First-principles data

We ran harmonic transition-state theory on optB88-vdW//rev-vdW-DF2 on SiFCH₃(ads) → CH₃(ads) + SiF(ads) on Ru(0001) (remark: the same calculation in rev-vdW-DF2 missed its lab check on barriers) and found that its log10 of the forward rate constant in s⁻¹ (200 °C) is 8.8, its log10 of the forward rate constant in s⁻¹ (300 °C) is 9.4, its log10 of the forward rate constant in s⁻¹ (400 °C) is 9.8 and its log10 of the backward rate constant in s⁻¹ (300 °C, per site at unit coverages) is 6.9. When cyclo[CH₂CHCHCHCHCH]* decomposition to C₆H₆* and adsorbed atomic hydrogen on the (110) surface of molybdenum is calculated with harmonic transition-state theory on optB88-vdW//rev-vdW-DF2 (remark: the same calculation in rev-vdW-DF2 missed its lab check on barriers), the log10 of the forward rate constant in s⁻¹ (200 °C) is 12.7, the log10 of the forward rate constant in s⁻¹ (300 °C) is 12.8, the log10 of the forward rate constant in s⁻¹ (400 °C) is 12.8 and the log10 of the backward rate constant in s⁻¹ (300 °C, per site at unit coverages) is 4.0.